When CaIrIn2 (Cmcm, No. 63) (cell parameters taken from SrIrIn2) is calculated with r2SCAN, the average nearest-neighbour interatomic distance is 2.873 Å and the avg. NN distance at the Ca site (13 neighbors) is 3.452 Å. When Zr3N (P6322) is calculated with r2SCAN, the mean atomic volume is 18.3 Å³ per atom. We ran PBEsol on TaCo5 (Cmmm, No. 65) (ferromagnetic order) and found that its electronic density of states near the Fermi level (within about 0.4 eV) is 1.136 states/eV per atom, its spin polarization ratio near the Fermi energy is -33.38 % and its highest spin moment of any atom is 1.180 μ_B. We ran PBEsol on HgCoS2 (R-3m, No. 166) and found that its ρ is 7.574 g/cm³, its average nearest-neighbour interatomic distance is 2.308 Å, its unit-cell parameter a is 3.340 Å and its c is 22.04 Å. We ran HSE06 on Cu2ZnSnS4 (Ama2) and found that its theoretical minimum vertical band gap is 1.014 eV. When IrSn4 (Ccce) (+1% uniaxial strain along [001]) is calculated with PET-OMat-S (machine-learned potential), the E_strain is 0.640 meV/atom and the σ (uniaxial, tension positive) is 0.944 GPa. When W3Au (Pm-3n, No. 223) (under uniaxial strain of +1.6% in the [111] direction, other dimensions fixed) is calculated with rev-vdW-DF2 (remark: doubtful), the electronic density of states near the Fermi level (within about 0.2 eV) is 0.652 states/eV per atom. We ran PBEsol on Fe5BGe2 (I4/mcm, No. 140) (biaxially strained by +2% in the (100) plane) and found that its net magnetic moment μ is 1.19 μB per atom.